r2SCAN+rVV10 with HSE06 band edges run on ZnAl2S4 (110) on InP (110) finished: valence-band offset (film minus the substrate) = -1.61 eV, conduction-band offset (film minus the substrate) = 0.420 eV
r2SCAN with HSE06 band edges run on SiGe (110) with a BaGe overlayer finished: n-SBH = 0.802 eV, p-SBH = 0.232 eV
r2SCAN+rVV10 with HSE06 band edges run on NaCl (100) on ThNiSn (110) finished: valence-band offset (film minus the substrate) = -4.59 eV, conduction-band offset (film minus the substrate) = 1.86 eV
r2SCAN+rVV10 run on scheelite-structured SrMoO4 (112)/In (101) interface finished: equilibrium interface separation d_eq = 2.07 Å